Calculated properties

compound & system & functional & remark & shortest bond length Cl-W (to the surface) [Å] & longest bond length Cl-W (to the surface) [Å] & height above the adsorbate-free surface's top heavy atom [Å] \\
\hline
bare W(110) & Cl atom (bonded to 3 W of the surface; one of 2 alike) of reacted MoOCl4 (split into Cl2Mo (on W), O (on W) and 2 × Cl (on W)), coverage 0.88 per nm² & r2SCAN+rVV10 & other products may be lower & 2.47 & 2.61 & 1.9 \\